| formula | space group | case | functional | remark | result |
|---|---|---|---|---|---|
| bilayer of GaSe-type GaInS2 (S-In-Ga-S from the bottom) on GaSe sliding from AbbA BccB to AbbA CaaC stacking | - | stacking sequence read from the bottom up, capital letters denote anions, lattice-matched by strain | r²SCAN+rVV10 | not checked against measurements | interlayer binding energy (in AbbA CaaC stacking) 15.15 meV/Å²; sliding barrier (out of AbbA CaaC stacking) 15.04 meV per unit cell; sliding barrier per area (out of AbbA CaaC stacking) 1.248 meV/Å²; sliding barrier (out of AbbA BccB stacking) 13.18 meV per unit cell |
| Pt(111) surface with a 1/4 ML (2×2) oxygen overlayer in fcc hollow sites | - | C atom (in C9H15Pt; bonded to H, 2 C and Pt, and to Pt of the surface) of the adsorbed product of the step Pt(MeCp)Me3 → C9H15Pt* + H* (Pt(MeCp)Me3 dissociates at a C-H bond of the ring's methyl), at a coverage of 0.94/nm² | r²SCAN ΔSCF on r²SCAN+rVV10 geometries | its lab check passed, but had no case like this; the program warned about the relaxation's electronic state; the product may have lower forms | C 1s binding energy (referenced to the Fermi level, calibrated to one measured line) 284.12 eV |
| In-Zn-O in the amorphous phase (In:Zn at. ratio 1:3) | - | O atom (bonded to 1 In and 2 Zn at 1.93 to 2.03 Å), sample 5, generated by quenching, no defect introduced | r²SCAN with semicore states | such values missed their lab check; a learned potential made the glass; the sign means little, as η is near 1 | ¹⁷O C_Q -4.83 MHz |
| HfO2 | Pca21 | Ta on Hf's site next to interstitial H, charge -1, spin 1/2, about C1 symmetry, nucleus: O with 3 Hf at 2.05 to 2.14 Å and 1 Ta at 2.73 Å, 2.73 Å from the atom with the most spin | DD-PBE0 on HSE06 geometries | the electron may be partly the host's own | a_iso(¹⁷O) -9.91 MHz; anisotropic part b of the ¹⁷O hyperfine interaction (A∥ = a_iso + 2b) -0.94 MHz; oxygen-17 quadrupole coupling constant (QCC) -1.14 MHz; site spin magnetisation (Voronoi-cell integration) 0.012 electrons |
| Si(110), with one H on each top Si atom | - | etch step (*Si)(*SiH)2SiI + I(g) → (*SiH)2SiI2 + *Si• (I• breaking the Si-Si back bond), 1.25 nm² cell | r²SCAN+rVV10 | without the halogen atom's spin-orbit coupling | zero-point vibrational energy correction to the TS energy, with separated reactants as the zero of energy -0.02 eV; ΔZPE_ads (before reaction) 0 eV; ZPE(product) − ZPE(separated reactants) 0.00 eV |
| gas-phase ligand exchange Mo((CH3)3CN)2Cl2 + AlH3 → MoH((CH3)3CN)2Cl + AlH2Cl | - | - | transition-state theory with Eckart tunneling on r²SCAN-D4//ωB97X-D3(BJ) | not checked against measurements; in ωB97M-V at 300 °C it's limited by collisions, so only an upper bound; overstated, as the saddle lies below the reactants; the pair may be trapped as a complex | log₁₀[k∞(100 °C)/(cm³ molec⁻¹ s⁻¹)] -9.4; log₁₀[k∞(200 °C)/(cm³ molec⁻¹ s⁻¹)] -9.3; log₁₀[k∞(300 °C)/(cm³ molec⁻¹ s⁻¹)] -9.3; log₁₀[k∞(400 °C)/(cm³ molec⁻¹ s⁻¹)] -9.2 |
| second activated complex formed when an aqueous OH⁻ ion cleaves the germanium–silicon bond of the SiGe model compound GeH2(SiH3)-SiH3 | - | 1 further explicit water, etchant at 1 mol/L, direct path with no adduct; at this point: H transfer | ωB97M-V/SMD//B3LYP-D4 | - | IAO-derived charge of the germanium center 0.63 e; charge of the departing Si atom in the intrinsic atomic orbital basis 0.06 e |
| In-Zn-O in the amorphous phase (In:Zn at. ratio 5:1) | - | O atom (bonded to 4 In at 2.08 to 2.33 Å), sample 4, generated by quenching, no defect introduced | LAK on r²SCAN geometries | such values missed their lab check; a learned potential made the glass | ¹⁷O C_Q 1.84 MHz |
| amorphous In-Ga-Zn-O (In:Ga:Zn = 2:3:1) | - | In atom (neighbours O at 2.11, 2.18, 2.18 and 2.20 Å; H at 1.79 Å; nearest metal Ga at 2.82 Å; 1.79 Å from the defect) at interstitial H (charge -1; as H on metal; nearest metals In at 1.8 Å, In at 2.1 Å, Ga at 2.7 Å, Ga at 2.8 Å and In at 3.2 Å) | LAK ΔSCF on r²SCAN geometries | not checked against measurements; a learned potential made the glass; the structure isn't a minimum in HSE06; usually not the lowest form at this charge; includes a lasting rearrangement of the glass; without the cell's charged background, about 0.2 eV higher per unit of positive charge | EB(In 3d) − ⟨EB(In 3d, defect-free film)⟩ 0.32 eV |
| gas-phase reaction MoO2(acac)2 + cyclo[NHSiH2NHSiH2] → MoO(cyclo[NSiH2NHSiH2])(acac)2(OH) | - | second reactant: a molecular model of a silazane ring of two Si; surface modeled: silicon nitride; acac: acetylacetonate | ωB97X-D3(BJ) (ωB97X-V for some structures) | a structure keeps a stray imaginary mode | change in entropy from reactants to products at 298 K and 1 bar -177.1 J/(mol K); change in zero-point energy on reaction -0.9 kJ mol⁻¹ |
| Gd-doped antipolar orthorhombic Pbca HfO2 with 6.25% Gd on the cation sites and 1.56% charge-compensating O vacancies on the O sites | - | +2% biaxial strain relative to the polar phase's (001) plane, lowest-energy orientation for this phase, one Hf30Gd2O63 SQS cell | LDA | not checked against measurements | ΔE relative to the polar Pca2_1 film -22.0 meV per formula unit |
| In-Ga-O in the amorphous phase (In:Ga at. ratio 1:5) | - | O atom (neighbours Ga at 1.85 Å (which has 3 O), Ga at 1.92 Å (4 O), Ga at 2.05 Å (5 O); 2.36 Å from the defect) at an O vacancy holding one H (charge +1; as H on metal; the missing O was bonded to 3 Ga; nearest metals Ga at 1.7 Å, Ga at 2.1 Å, Ga at 2.2 Å, Ga at 3.4 Å and Ga at 3.6 Å) | r2SCAN | not checked against measurements; a learned potential made the glass; the structure isn't a minimum in HSE06; without the cell's charged background, about 0.2 eV higher per unit of positive charge; with the core hole its sign may differ | O 1s BE shift (initial state only) vs. mean O BE of the defect-free film 0.50 eV; initial-state contribution to the O 1s binding energy shift, referenced to the same atom with no defect present 1.29 eV |
| amorphous Ga2O3 (a-Ga2O3) | - | O atom (of a hydroxyl; neighbours Ga at 1.87 Å (which has 4 O), Ga at 2.22 Å (5 O); H at 0.969 Å; 0.97 Å from the defect) at interstitial H (charge +1; as a hydroxyl; nearest metals Ga at 2.4 Å, Ga at 2.7 Å, Ga at 3.1 Å, Ga at 3.3 Å and Ga at 3.3 Å), broadening width 1 eV, energies corrected to reproduce the experimental peak in ZnO | r²SCAN with half a core hole | such values missed their lab check; a learned potential made the glass | O K-edge XANES onset energy at σ = 0.25 Mb 533.94 eV; intensity-weighted mean energy of the O K-edge absorption (528–548 eV) 540.04 eV; O K-edge XAS peak position (1st of 4 peaks) 536.6 eV; O K-edge XAS peak position (peak 2 of 4) 538.7 eV; O K-edge photoabsorption peak location (no. 3 of 4) 540.5 eV; X-ray absorption peak energy Ep (O K edge, 4th of 4 peaks) 545.4 eV |
| amorphous In-Ga-Zn-O (In:Ga:Zn = 1:4:1) | - | Ga atom (bonded to 5 O at 1.89 to 2.05 Å), sample 7, generated by quenching, no defect introduced | LAK on r²SCAN geometries | such values missed their lab check; a learned potential made the glass | ⁷¹Ga quadrupolar coupling constant C_Q 16.0 MHz |
| rhombohedral Bi2Te3 | - | platinum atom occupying a bismuth lattice site | G₀W₀@r²SCAN + r²SCAN+rVV10 relaxation energies | spin-orbit coupling matters here, and is left out; less sure for a partly filled d or f shell; a charge may not be stable; not converged with the cell's size; not checked against measurements | (+/0) charge transition level above the VBM 0.64 eV; acceptor ionization energy (0/−) 0.65 eV |
| AlH2Cl* → AlHCl* + H* step on the (001) face of Al/Cu-terminated η2-CuAl, indexed with b < c < a | - | - | rev-vdW-DF2 | - | d(Al–H) at the transition state for the bond being cleaved 2.53 Å; transition-state imaginary-mode wavenumber with immobile slab atoms, sign dropped 395 cm-1; ZPE difference between transition state and initial state -0.06 eV |